{"compound": "ZrMo3N4", "space_group": "P-3m1", "system": "ordered P3m1 structure with 12% unlike-atom pairs", "method": "r2SCAN", "density of states within about 0.4 eV of the Fermi level [states/eV per atom]": 0.387, "energy relative to the P-3m1 order [meV/atom]": 0.001}